According to MEAM (force field), WNi8 [I4/mmm] (+1.2% [100] uniaxial strain) has a strain energy of 1.225 meV/atom and a tension-positive uniaxial stress of 2.817 GPa.
According to PET-OMat-S (machine-learned potential), La2CoIn8 [P4/mmm] has an E_form of -0.4 eV per atom.
At the rVV10 level, FeRh4ZnPb2 [P4/mmm] shows a lowest zone-centre optic mode frequency (negative when imaginary) of 72.96 cm^-1.
At the HISS level, Cu6AlSn [P-6m2] (same cell size and shape as Cu6InSn) shows a DOS near E_F (about ±0.2 eV) of 0.233 states/eV per atom.